gallium nitride (GaN), manganese-for-gallium substitution neighboring a lithium-for-gallium substitution, charge 0, spin 1, about Cs symmetry, nucleus: Ga with 4 N at 1.92 to 2.03 Å, 3.19 Å from the atom with the most spin, mean of 2 alike
functional: DD-PBE0 on HSE06 geometries
remark: the isotropic part lacks core polarization
isotropic hyperfine parameter a(⁶⁹Ga): 25.3 MHz
Ga-69 dipolar hyperfine constant A_dip (A∥ = A_iso + 2A_dip): 2.05 MHz

a Si dangling bond (backed by three O) near the interface of SiO2 on Si(110), 4.3 Å into the amorphous SiO2 from interface 2, total charge 0, reaction: Si-H + H′2 → Si-H′ + HH′
functional: r2SCAN+rVV10
remark: one path at one site in one model; the same calculation in HSE06 missed its lab check
energy of the initial state with respect to a lone neutral passivated site and a free H2 molecule: 0.10 eV
transition-state energy relative to the isolated neutral passivated site and gas-phase H2: 2.51 eV
energy of the final configuration relative to an isolated uncharged passivated centre and one H2 molecule in vacuum: 0.02 eV

α-cristobalite SiO2(101) with 4.9 single silanols per nm², etch step (*O)SiF3 + HF(g) + MeOH(g) → *OH + CH3OH(g) + SiF4(g) (HF breaking the last Si-O back bond, with MeOH as the proton's relay; once the site has reacted with 2 HF), 1.63 nm² cell
functional: HSE06-D3(BJ)//r2SCAN+rVV10 with a ωB97M-V cluster correction
remark: r2SCAN+rVV10 missed its lab check on barriers; the saddle may be that of another motion
activation energy from the adsorbed state: 0.55 eV
transition-state energy relative to the separated reactants: -0.64 eV
Ea,rev (from adsorbed products): 0.48 eV
largest forward energy span between any two states of the reaction profile, including desorption: 1.18 eV

aluminum nitride (AlN), tungsten-for-aluminum substitution, overall spin moment 0 μB when the defect charge is +3, 1 μB when it is +2
functional: HISS
remark: such values missed their lab check
lattice relaxation energy in charge state +3, starting from the relaxed structure of charge state +2: 0.91 eV
dimensionless Huang–Rhys coupling constant S for the defect relaxing in charge state +3 from its charge +2 geometry: 15
effective phonon energy at charge +3, +3/+2 configuration coordinate: 53 meV
lattice relaxation energy in charge state +2, starting from the relaxed structure of charge state +3: 0.88 eV
dimensionless Huang–Rhys coupling constant S for the defect relaxing in charge state +2 from its charge +3 geometry: 15
effective phonon energy at charge +2, +3/+2 configuration coordinate: 50 meV

bare NiSi(010), in the setting Pnma, whose b is the shortest axis, surface Si atom (bonded to 4 Ni and Si, and to O of the adsorbate; 0.1 Å above the adsorbate-free surface's top heavy atom) beside intact adsorbed HCHO, coverage 0.89 per nm²
functional: r2SCAN on r2SCAN+rVV10 geometries
remark: the thin slab distorts; the surface is metastable, as it has a lower form
Bader charge on Si in the ground state: 1.13 e
Q_Bader of Si (final state, incl. core-hole charge): 0.49 e

amorphous In-Ga-Zn oxide (In:Ga:Zn = 2:1:3), O atom (bonded to 2 Ga and 1 Zn; 2.60 Å from the defect) at an O vacancy holding two H (charge 0; as two H on metals; the missing O was bonded to 2 In and 2 Zn; nearest metals In at 2.2 Å, In at 2.2 Å, Zn at 2.4 Å, Zn at 3.1 Å and Zn at 3.1 Å)
functional: DFT (r2SCAN)
remark: such values missed their lab check; a learned potential made the glass
nuclear quadrupole coupling constant C_Q of ¹⁷O: 6.05 MHz
EFG asymmetry parameter η: 0.65

atomic N adsorbed on β-Si3N4(0001) with 6.0 Si-H and 6.0 NH per nm², coverage 0.67 per nm², reacted: NH (with H from the surface, on Si)
functional: r2SCAN+rVV10
remark: not checked against measurements; other products may be lower
E_ads for reactive adsorption from the gas phase (negative if exothermic): -3.95 eV

monoclinic O2Zr, strontium-for-zirconium substitution neighboring a niobium-for-zirconium substitution, charge 0, spin 1/2, about C1 symmetry, nucleus: O with 1 O at 2.09 Å and 4 Zr at 2.21 to 2.48 Å, 2.09 Å from the atom with the most spin
functional: hybrid DFT (HSE06)
remark: this charge is never the stable one
site-projected net spin of p character (PAW sphere): 0.374 electrons

hydroxyl-covered (0001) face of alpha-Al2O3 with 15.3 bridged OH groups/nm², band of the O-H stretch of hydrogen-bonded OH bonded to two Al and Zn (the higher in wavenumber of 2 such; one mode per cell) at the reacting site after the step O-SiMe3* + ZnEt2 → O-ZnEt* + SiMe3Et (earlier: SiMe3(NMe2) binds at O-H and loses NMe2 as HNMe2), simulation cell of 1.4 nm²
functional: DFT (PBEsol)
remark: such values missed their lab check in r2SCAN+rVV10; another conformer than in r2SCAN+rVV10; the product may have lower forms
wave number (harmonic): 3393 cm⁻¹

Ta2O5 (amorphous), reaction Ta-O + CH3OH → Ta-OCH3 + H-O of one molecule with one Ta-O bond, one representative bond, d(Ta–O) = 2.11 Å, forming ∠Ta–O–Ta = 104° and 127°, attacked Ta bound to 6 O, leaving O to 3 Ta
functional: r2SCAN+rVV10
remark: a learned potential made the glass; other bonds change too; includes a lasting rearrangement of the glass
zero-point energy correction to the pre-reaction complex energy (relative to the free gas and the empty glass): 0.16 eV

the reaction Ti(CH3CH(CH2)O)(CH3CH(CH3)O)3* → Ti(CH3CH(CH3)O)3* + CH3CH(CH2)O* on Si/Ti-terminated Ti5Si3(0001)
functional: harmonic transition-state theory on rev-vdW-DF2
remark: this method missed its lab check on barriers; the program warned about an electronic state; the barrier may be too low, as DFT didn't follow the whole path
lg(k_fwd/s⁻¹) at 200 °C: 10.0
lg(k_fwd/s⁻¹) at 300 °C: 10.6
lg(k_fwd/s⁻¹) at 400 °C: 11.0
base-10 logarithm of the per-site reverse rate constant in s⁻¹ at 300 °C and unit coverages: 1.0

amorphous InGaZnO_x (In/Ga/Zn molar ratio 5/1/3), Zn atom (neighbours O at 1.90, 1.97 and 1.99 Å; H at 1.66 Å; nearest metal Zn at 2.63 Å; 1.66 Å from the defect) at an O vacancy holding one H (charge +1; as H on metal; the missing O was bonded to 2 In and 2 Zn; nearest metals Zn at 1.8 Å, In at 2.2 Å, In at 2.2 Å, Zn at 2.9 Å and Zn at 3.5 Å)
functional: DFT (r2SCAN)
remark: such values missed their lab check; a learned potential made the glass
⁶⁷Zn NMR quadrupolar coupling parameter C_Q: -16.4 MHz
EFG asymmetry parameter η: 0.26

gaseous Sr(C5Me5), name: (pentamethylcyclopentadienyl)strontium
functional: binary-encounter-Bethe (BEB) theory on G0W0 levels//ωB97X-D3(BJ)
remark: this method missed its lab check
peak total electron-impact ionisation cross-section: 32.7 Å²

hexagonal La2O3, manganese-for-lanthanum substitution, +2 charge state, spin-1, near-C_3v symmetry
functional: r2SCAN on HSE06 geometries
total net spin on lanthanum atoms: 0.02 electrons
total net spin on manganese atoms: 1.72 electrons
total net spin on oxygen atoms: 0.26 electrons

the aqueous cleavage of the In-O bond of In(OH)2(H2O)-OSi(OH)3 (a cluster model of a silicate of In) by acid hydrolysis with H3O⁺, 3 further explicit waters, etchant at 1 mol/L, hydrolysis
functional: ωB97M-V/SMD//B3LYP-D4
remark: this method missed its lab check; includes the metal's uptake of water; the metal may hold too few waters; forms with a further bridge, which can be much lower, were left out
Gibbs free energy change from the separated reactants to the product complex at 25 °C: -44.7 kJ mol⁻¹

hydroxylated bixbyite In2O3(111), with 3.4 bridging OH per nm², surface In atom (bonded to 5 O, and to N of the adsorbate; 1.1 Å below the adsorbate-free surface's top heavy atom; one of 2 alike) beside the adsorbed product of the step O-H* + Ti(NMe2)4 → O-Ti(NMe2)3* + HNMe2, coverage 0.56 per nm²
functional: PBEsol ΔSCF on r2SCAN+rVV10 geometries
remark: its lab check passed, but had no case like this; its calibration, in a metal, may not carry over; the product may have lower forms
BE(In 3d5/2) relative to E_vac of the surface prior to adsorption (single-line experimental calibration): 448.06 eV

outward diffusion of F at the Si-terminated ZrSi2(021) surface, axes c < a < b, the most weakly bound atom of an adsorbed layer of 9.8 F atoms/nm² (6 per cell), with the others left on the surface, from its most stable site 2.58 to 5.16 Å deep to that up to 2.58 Å deep
functional: r2SCAN+rVV10 on rescaled rev-vdW-DF2 geometries
remark: not checked against measurements; a lower minimum on the inner side makes the barrier from there higher; the saddle leads to a state with another adatom moved
overall ΔE‡ (no ZPE correction): 0.73 eV

beta-Ga2O3 in C2/m, #12, lithium-for-gallium substitution neighboring an aluminum-for-gallium substitution, charge 0, spin 1, on the Ga site with 4 O at a mean 1.84 Å and the Ga site with 6 O at a mean 2.00 Å, about C1 symmetry
functional: PBEsol on HSE06 geometries
total net spin on aluminum atoms: -0.01 electrons
total net spin on gallium atoms: -0.03 electrons
total net spin on lithium atoms: -0.01 electrons
total net spin on oxygen atoms: 2.04 electrons

the reaction Rh(CH2CHCHCH2)(Cp)* → Rh(CH2CHCCH2)(Cp)* + H* on Rh(111) precovered with 12.7 H per nm², 1.57 nm² cell
functional: optB88-vdW//rev-vdW-DF2
remark: the same calculation in rev-vdW-DF2 missed its lab check on clean surfaces' barriers; the barrier may be too high, as the path starts above the reactants' lowest state
transition-state energy referenced to the vapor-phase reactant: -0.26 eV

Si, interstitial nitrogen neighboring germanium on a lattice site, total magnetic moment 1 μB for q = 0 and 0 μB for q = -1, metastable configuration at q = 0
functional: DFT (r2SCAN)
remark: from an extrapolated curve; such barriers missed their lab check, and real ones can be far lower
classical barrier to hole trapping by the defect in charge state -1, from configuration-coordinate curves: 0.04 eV

In-Ga-O in the amorphous phase (In:Ga at. ratio 3:1), In atom (neighbours O at 2.09, 2.14, 2.14, 2.18, 2.19 and 2.47 Å; nearest metal In at 3.24 Å; 4.74 Å from the defect) at an O vacancy with one H 3.4 Å away (charge 0; as H on metal; the missing O was bonded to 2 In and 1 Ga; the metals nearest to the vacant site are In at 2.0 Å, In at 2.1 Å, In at 3.4 Å, In at 3.5 Å and In at 3.7 Å)
functional: HSE06 on r2SCAN geometries
remark: not checked against measurements; a learned potential made the glass; this method's Ga and In couplings were 30 to 70% too small in two measured radicals; the isotropic part lacks core polarization; this form is never the stable one in HSE06
A_iso(¹¹⁵In): 48.5 MHz
¹¹⁵In hyperfine interaction along the principal axis of weakest coupling: 45.3 MHz
¹¹⁵In HFCC (intermediate-magnitude principal component): 45.9 MHz
largest-magnitude principal value of the ¹¹⁵In hyperfine tensor: 54.2 MHz

ordered Mg0.5Zn0.5Se in P-4m2, #115, silicon-for-selenium substitution, alloy with ordered site occupancies
functional: r2SCAN+rVV10
remark: the spin is unsure; this charge state isn't settled
Si site-projected magnetic moment inside the PAW augmentation sphere, defect charge -1: 0.23 Bohr magnetons

amorphous In-Ga-Zn oxide (In:Ga:Zn = 1:4:1), O atom (neighbours Ga at 1.83 Å (which has 5 O), Ga at 1.86 Å (4 O), Zn at 2.06 Å (5 O)), defect-free, quenched sample 1, 1 eV broadening, energy scale calibrated to ZnO's measured peak
functional: r2SCAN with a full core hole
remark: such values missed their lab check; a learned potential made the glass
O K-edge absorption onset at a cross section of 0.25 Mb: 532.45 eV
center of mass of the O K-edge XAS spectrum between 528 and 548 eV: 538.72 eV
photon energy of the 1st of 2 absorption maxima at the oxygen K edge: 534.5 eV
E_peak (O K-edge XAS, 2nd of 2 peaks): 539.9 eV

gaseous InMe2(SiH3), name: dimethyl(silyl)indium
functional: G0W0@ωB97X-D3(BJ)//ωB97X-D3(BJ)
remark: not checked against measurements
vertical ionization energy from occupied level 8 (counted from the HOMO, degenerate levels as one): 24.0 eV
vertical ionization energy from occupied level 9 (counted from the HOMO, degenerate levels as one): 24.3 eV